Computed values

Compound & Space group & System & Functional & Calculated band gap [eV] & experiment \\
\hline
CuNiAl₃ & Cmcm, no. 63 & - & HSE06 & 0.0 & - \\
Hf₄ZrC₂N₃ & C2/m, no. 12 & (110) face, t_film = 9.1 Å & r2SCAN & 0.0 & - \\
Zr₅Ga₃ & I4/mcm, no. 140 & - & HSE06 & 0.0 & Zr5Ga3 (phase not stated): band gap = 0 eV (a metal, no gap) \\
NbWTi₂C₄ & C2/m, no. 12 & - & PBEsol & 0.0 & - \\
IrRhAl2 & Fm-3m & (110) surface, 10.5 Å film & sX-LDA & 0.0 & - \\
indium bismuthide & P4₂/mnm, no. 136 & - & HSE06 & 0.0 & - \\
Co3Ga & I4/mmm & (100) surface, 5.4 Å film & HSE06 & 0.0 & - \\
CuGe₂P₃ & Cc, no. 9 & (010) face, t_film = 5.7 Å & HSE06 & 0.0 & bulk CuGe2P3 (phase not stated): band gap = 0.9 eV (298 K) \\